- adsorbed Al(CH3)2 on NiAl(110) (mixed Al/Ni termination, PF3 precoverage 3.2 nm⁻²), 0.94 nm² cell: optB88-vdW//rev-vdW-DF2 (remark: the same calculation in rev-vdW-DF2 missed its lab check on clean surfaces) formation energy (against Al(s), CH4(g) and H2(g)) 0.17 eV, change in adsorption energy from the clean surface (positive if weaker) 0.11 eV
- CHOH on MeCp-covered Ru(0001) (MeCp coverage 1.9 nm⁻²), 1.59 nm² cell: r2SCAN+rVV10//rev-vdW-DF2 (remark: the same calculation in rev-vdW-DF2 missed its lab check on clean surfaces; an adsorbed state may be short-lived) formation energy (against CH4(g), H2O(g) and H2(g)) 1.27 eV
- interstitial Cl near the a-Al2O3/a-InGaZnO4 interface, 0.9 Å into the amorphous InGaZnO4 from interface 1, bonded to 1 Ga + 1 Zn at charge +1, bonded to 1 Ga + 1 Zn at charge -1, Fermi level at the VBM of amorphous InGaZnO4, against Cl2 molecules: HISS (remark: one site in one model; includes a wider rearrangement of the stack; the defect moves or rebonds away from this site; not checked against measurements) formation energy (charge +1) -1.25 eV, formation energy (charge 0) 0.88 eV
- CH3CH(CH2)NCCH3 adsorbed on CoSi2(110) exposing both Co and Si atoms: optB88-vdW//rev-vdW-DF2 (remark: the same calculation in rev-vdW-DF2 missed its lab check) formation energy (against CH4(g), NH3(g) and H2(g)) 3.42 eV
- C on Si's site near the interface of SiO2 on 4H-SiC(1-100), 0.3 Å into the amorphous SiO2 from interface 1, at a site bonded to 1 C + 3 O, Fermi level at the VBM of 4H-SiC, against graphite and Si: HISS (remark: one site in one model; involves a charge that breaks a bond of the interface's own; not checked against measurements) formation energy (charge -1) 9.78 eV
- V_O defect in the interface region of Al2SiO5 on GaN(0001), 4.8 Å into the amorphous Al2SiO5 from interface 2, the N face, (000-1), of GaN against Al2SiO5, at a site bonded to 3 Al, Fermi level at the VBM of GaN, against O2 molecules: HSE06 (remark: one site in one model; includes a wider rearrangement of the stack; not converged with the cell's size; a lower structure may be missing; not checked against measurements) formation energy (charge +2) -1.96 eV
- CHCHCCH(O)CH2CH2CC adsorbed on the Ir(100) surface: r2SCAN+rVV10//rev-vdW-DF2 (remark: the same calculation in rev-vdW-DF2 missed its lab check) formation energy (against CH4(g), H2O(g) and H2(g)) 6.64 eV
- O interstitial defect in amorphous InGaZnO4, cooling rate = 3 K/ps, at a site where it rests at charge 0 as a peroxide ion, with O bonded to Ga at 2.01 Å, In at 2.19 Å, In at 2.30 Å, and O bonded to Zn at 1.96 Å, In at 2.42 Å, Fermi level at the conduction band minimum, against ½O2: HSE06 (remark: a learned potential made the glass; not checked against measurements, and a related check on crystals missed; one site in one model) formation energy (charge 0) 1.16 eV, formation energy (charge -2) -0.62 eV
- CCO adsorbed on CHC-precovered Rh(211) with 3.7 CHC per nm², 1.07 nm² cell: rev-vdW-DF2 (remark: this method missed its lab check on clean surfaces) formation energy (against CH4(g), H2O(g) and H2(g)) 2.87 eV, change in adsorption energy from the clean surface (positive if weaker) 0.39 eV
- a-In-Zn-O (In:Zn = 1:5) containing an O_i defect, at a site where it rests at charge 0 as a peroxide ion, with O bonded to In at 2.16 Å, In at 2.21 Å, and O bonded to Zn at 1.97 Å, Zn at 2.00 Å, Fermi level at the conduction band minimum, against ½O2: DD-PBE0 (remark: a learned potential made the glass; not checked against measurements, and a related check on crystals missed; a single hole may be bound too weakly; one site in one model; includes a lasting rearrangement of the glass; a lower form of another sort isn't counted) formation energy (charge -1) -0.27 eV
- near-interfacial As vacancy in the HfO2/GaAs(001) heterostructure (Ga-terminated substrate), 4.7 Å into the GaAs from interface 1, the upper cation-terminated (001) face of GaAs against HfO2, at a site bonded to 4 Ga, Fermi level at the VBM of GaAs, against grey As: HISS (remark: one site in one model; the defect moves or rebonds away from this site; not converged with the cell's size; not checked against measurements) formation energy (charge -2) 6.65 eV
- interstitial In near the a-HfO2/a-In3GaZn2O8 interface, 6.2 Å into the amorphous In3GaZn2O8 from interface 2, bonded to 6 O at charge +3, Fermi level at the VBM of amorphous In3GaZn2O8, against tetragonal In: HSE06 (remark: one site in one model; includes a wider rearrangement of the stack; the defect moves or rebonds away from this site; not converged with the cell's size; a hybrid's energy for a metal is a doubtful reference; not checked against measurements) formation energy (charge +3) -6.86 eV
- Al(CH3) adsorbed on Al/Cu-terminated η2-CuAl(001) (axes b < c < a): RPBE//rev-vdW-DF2 (remark: the same calculation in rev-vdW-DF2 missed its lab check) formation energy (against Al(s), CH4(g) and H2(g)) 0.50 eV
- Ni(CH3)Cl adsorbed on Al-terminated Ni2Al3(10-11): RPBE//rev-vdW-DF2 (remark: the same calculation in rev-vdW-DF2 missed its lab check) formation energy (against Ni(s), CH4(g), HCl(g) and H2(g)) -1.57 eV
- Rh(cyclo[CCHCHCHCH]) adsorbed on Al/Rh-terminated RhAl(110) precovered with 2.0 Al(CH3) per nm², 1.01 nm² cell: rev-vdW-DF2 (remark: this method missed its lab check on clean surfaces; an adsorbed state may be short-lived) formation energy (against Rh(s), CH4(g) and H2(g)) 5.14 eV, change in adsorption energy from the clean surface (positive if weaker) -1.13 eV
- NH2NH adsorbed on Mo(321) precovered with 1.2 C6H6 per nm², 1.67 nm² cell: optB88-vdW//rev-vdW-DF2 (remark: the same calculation in rev-vdW-DF2 missed its lab check on clean surfaces) formation energy (against NH3(g) and H2(g)) -0.24 eV